First-principles data

compound & space group & case & theory & remark & result \\
\hline
monoclinic Mn2 Ni1 Rh1 Se8 & C2/m & - & r2SCAN+rVV10 & not the ground state & cell volume per atom 20 Å^3/atom \\
CaZnAs & C2/m & - & r2SCAN+rVV10 & - & cell volume per atom 22 Å^3/atom \\
cubic Ir1 Mo1 V2 & Fm-3m & Pt_Ir center, 1-in-8 replacement & optB88-vdW & doubtful: it includes the strain energy of another functional's geometry & substitution energy 0.4 eV \\
ThTlTe2Br & P21/m & (010) surface, 6.7 Å film & PBEsol & - & surface energy σ 0.4 J/m2 \\
hexagonal Au2 Ba1 Ga2 Hf1 & P-6m2 & - & r²SCAN & - & lattice parameter along the a axis 4.476 angstrom; lattice parameter c 7.894 angstrom; density ρ 10.30 g/cm^3; ⟨dNN⟩ 2.807 angstrom; minimum interatomic distance 2.586 angstrom \\
hexagonal Cd1 S2 Sn1 (11-20) & P63mc & 9.9 Å slab & HISS & - & calculated minimum direct band gap 2.382 eV \\
Mg3ZnO4 & Cm & (010) surface, 4.9 Å film & r2SCAN+D3(BJ) & - & ionisation energy 5.7 eV \\
monoclinic Cd5 S2 Se1 Te2 (010) & Cm & 8.7 Å slab & r²SCAN & - & ionisation energy 5.9 eV \\
tetragonal La1 Rh4 Sc5 (110) & P4/mmm & 9.1 Å slab & PBEsol & - & surface energy σ 1.5 J/m2 \\
hexagonal As1 La1 Pt1 & P63/mmc & Pb_As center, 1-in-12 replacement & r²SCAN & - & substitution energy 1.9 eV \\
monoclinic Au1 Pt3 & C2/m & Cd_Au center, 1-in-9 replacement & PBEsol & - & density of electronic states g(E) within roughly 0.4 eV on either side of the Fermi level 1.128 states/eV per atom \\
hexagonal In2 Pt3 & P63/mmc & Be_Pt center, 1-in-24 replacement & r2SCAN+rVV10 & doubtful & substitution energy 0.7 eV \\
Y3NiAl3Ge2 & P-62m & (10-10) surface, 17.9 Å film & r2SCAN+rVV10 & - & work function Φ 3.1 eV \\
tetragonal Au1 La2 Pt2 (100) & P4/mbm & 11.5 Å slab & PBEsol & - & calculated band gap 0.0 eV \\
Mg4Au3Cu & R-3m & Pd substituting for Au (14-fold site), 1 in 12 & PBEsol & - & substitution energy -0.2 eV \\
cubic Al1 Au1 Li1 Sc1 (110) & F-43m & 4.5 Å slab & WC & doubtful: the gap is so narrow that the bands may be crossed or inverted & calculated band gap 0.0 eV \\